We ran DFT-r2SCAN on InAlP2 (P-4m2) with Ge on 6.25% of the In sites (6.8×10²⁰ cm⁻³) (ordered alloy, periodic array of neutral dopants, at the undoped r2SCAN lattice) (remark: not checked against measurements) and found that its mean linear lattice strain if the cell were freed is -0.133 %, its lattice strain along c if the cell were freed is -0.026 %, its lattice strain perpendicular to c if the cell were freed is -0.187 %, its linear lattice strain per dopant density is -1.96 Å³ and its theoretical change in the band gap from the dopants' lattice strain alone is -0.012 eV.